formula & symmetry & system & method & minimum optical phonon frequency ω$_{min}$ at the Γ point (imaginary modes negative) [cm⁻¹] \\
\hline
CsIO3 & R3m & - & r²SCAN & 78.45 \\
Ca1 H6 Mg2 & P4/mmm, no. 123 & on the lattice of SrMg2H6 & PET-OMAD-S (machine-learned potential) & 113.4 \\
Bi1 I1 Zn1 & Cmcm, no. 63 & +0.8% uniaxial strain along [001] & LDA & 10.78 \\
Cd3Hg3Se5Te & P3m1 & -0.5% biaxial strain in the (10-10) plane & r²SCAN & 14.97 \\